A neutral Sc-site vacancy in ScHfMo4 (space group F-43m) (periodic cell with 24 atoms) was studied in DFT-PBEsol, where its N(E) within ~0.4 eV of EF equals 0.953 states/eV per atom. Within r²SCAN+SOC, the Rh3In (100) surface (space group I4/mmm) (slab thickness = 7.9 Å) is found to have a N(E) within ~0.2 eV of EF of 1.163 states/eV per atom. The (10-10) surface of Ta2Mn3Si (space group P63/mmc) (12.5 Å film) was studied in DFT-HSE06, where its N(E) within ~0.2 eV of EF equals 0.400 states/eV per atom and its largest atomic spin magnetic moment equals 4.000 Bohr magnetons. Within DFT (LDA), a substitutional Fe impurity at the Ir site (site 1 of 2) in SrIr2P2 (space group P32) (substituted fraction x = 1/18) is found to have a cell spin magnetic moment of 0.976 Bohr magnetons and a largest atomic spin magnetic moment of 0.804 Bohr magnetons. Within DFT-PBEsol, the Ca2LaIr (100) surface (space group Pnma) (slab thickness = 11.3 Å) is found to have a theoretical bandgap of 0.00 eV. Sr2YCu3O6 (space group P4/mmm) was studied in PBEsol+DMFT, where its max. long-lived d moment (PM state) equals 0.750 Bohr magnetons and its largest instantaneous d-electron local moment equals 0.909 Bohr magnetons. Within DFT-r2SCAN, a substitutional Zn impurity at the Al site (site 2 of 3) in ordered In0.5Al0.5N (space group Cm) (substituted fraction x = 1/8) is found to have a theoretical widest band gap in the vicinity of the Fermi level of 1.500 eV and a theoretical HOMO-LUMO gap of 0.000 eV. As measured, In0.5Al0.5N (alloy, wurtzite, P63mc) has an optical gap of 2.56 eV (film, sputtered on sapphire, degenerate n-type 10^20-10^21 cm-3, Burstein-Moss shifted). Ni3In4 (space group C2/m) was studied in MACE-MPA-0 (machine-learned potential), where its formation enthalpy equals -0.11 eV atom⁻¹. the PtAu5 (010) surface (space group Cmmm) (slab thickness = 11.9 Å) was studied in r²SCAN+SOC (remark: doubtful: the k-mesh, or the interpolation on it, may be too coarse), where its N(E) within ~0.2 eV of EF equals 0.335 states/eV per atom. Within DFT-r2SCAN, Br substituting for Se (site 2 of 2) in Y8GaSe4S3 (space group R-3m) (1 in 8) is found to have a N(E) within ~0.4 eV of EF of 0.350 states/eV per atom. Within DFT-r2SCAN, Mo substituting for Nb in A15 Nb3Sn (space group Pm-3n) (1 in 24) is found to have a substitution energy of 0.13 eV. A neutral S-site vacancy in HfGaS (space group P4/nmm) (pure-element reservoirs, 48-atom supercell) was studied in DFT-HSE06 (remark: doubtful: it includes the strain energy of another functional's geometry), where its energy of formation equals 4.08 eV.